Calculated properties

At the SCAN level, TiNiCo2 (space group P4/mmm, No. 123) (under 5 GPa pressure) (remark: doubtful) shows a net magnetic moment μ of 0.46 μB/atom.
According to r²SCAN+SOC, Ni3Co4Ga (space group P4/mmm) has a net magnetic moment μ of 1.09 μB/atom.